Computed values

Measurements on ZnSiN2 (Pna21) find a refractive index of 2.205 (film, at 676.4 nm, along c, TE max guided mode, assumed to be n_z). With r2SCAN meta-GGA, we obtain for orthorhombic zinc silicon nitride an orientationally averaged electronic relative permittivity εr,∞ of 4.793 and an orientationally averaged refractive index in the long-wavelength limit of 2.189.
With DFT-LDA, we obtain for Si4C3Ge (No. 215) (-1.5% biaxial strain in the (001) plane) (remark: doubtful: the k-mesh, or the interpolation on it, may be too coarse) a D(E) averaged from about 0.2 eV below to about 0.2 eV above EF of 0.137 states/eV per atom.